DFT results

B3LYP-D4/C-PCM predicts that the first transition state in the aqueous cleavage of the Si-Si bond of Si(OH)3-SiH3 (a cluster model of silicon) by H2F3⁻ (3 further explicit waters, etchant at 1 mol/L, associative path; at this point: Si-F forms) has a Si-Si distance (bond to the leaving group) of 2.337 Å, a magnitude of the imaginary frequency of 40 cm-1, a Si-F distance (forming bond) of 2.641 Å and an angle between the forming bond and the bond to the leaving group of 77 degrees.

ωB97X-D3(BJ) gives gas-phase silyl group transfer between RhCl₃ and Si₂H₆ producing Rh(SiH₃)Cl₂ and SiH₃Cl a Si-Si distance (reacting bond in the second reactant) of 2.33 Å, a Si-Si Mayer bond order (reacting bond in the second reactant) of 0.95 and a Hirshfeld charge on the Si at the reaction site in the second reactant of 0.2 e.